formula; functional; remark; result
elementary step H2O* + I* → HI* + OH* on Ru(0001); harmonic transition-state theory on RPBE//rev-vdW-DF2; -; "log₁₀(k_1/s⁻¹), forward step, per site with θ = 1 for each adsorbed reactant, T = 200 °C -7.6; log₁₀(k_1/s⁻¹), forward step, per site with θ = 1 for each adsorbed reactant, T = 300 °C -4.2; log₁₀(k_1/s⁻¹), forward step, per site with θ = 1 for each adsorbed reactant, T = 400 °C -1.8; log10 k_b (s⁻¹ per site, unit coverages) at 300 °C 11.9"
HBr* → Br* + H* on Mo(321); harmonic transition-state theory on RPBE//rev-vdW-DF2; the saddle is mainly another motion than the bond's breaking; "decadic logarithm of the forward rate coefficient in s⁻¹ at 200 °C 12.6; decadic logarithm of the forward rate coefficient in s⁻¹ at 300 °C 12.7; decadic logarithm of the forward rate coefficient in s⁻¹ at 400 °C 12.9; log10 k_b (s⁻¹ per site, unit coverages) at 300 °C -11.0; log10 of the probability of reaction per surface impingement from the gas at 300 °C -1.3"